With transition-state theory on rev-vdW-DF2//r2SCAN+rVV10 (no better than guessing on published processes), we obtain for the initial uptake of TiI4 with no inhibitor on bare Cu(111) versus methylated amorphous SiO2 (a model of SiOCH), with 2.8 Si-CH3 and 1.4 OH per nm² (precursor pressure of 10 Pa) (remark: this method missed its lab check on sticking probabilities; first steps on ideal surfaces, not a film's selectivity; one patch of a glass that a learned potential made; the limits are for a further step that takes 1 s or no time; the slab may have a lower form; this approach missed its lab check on selectivity; uptake on Cu(111) may be too high) a lower limit of log10 of the uptake rate on Cu(111) over that on SiOCH (550 °C) of 1.3 and a upper limit of log10 of the uptake rate on Cu(111) over that on SiOCH (550 °C) of 4.4.